Calculated properties

[HISS] a Si vacancy with added 2 H near the interface of SiO2 on the polar faces of 4H-SiC, 0.7 Å into the 4H-SiC from interface 1, the Si face, (0001), of 4H-SiC against SiO2 (remark: one site in one model; a metastable level in HSE06; the passivant doesn't stay bonded at the defect; the defect moves or rebonds away from this site; includes a wider rearrangement of the stack; its depth differs with its charge; the same calculation in HSE06 missed its lab check): transition level above valence band of 4H-SiC (+4/+3) = 0.77 eV, transition level above valence band of 4H-SiC (+3/+2) = 1.42 eV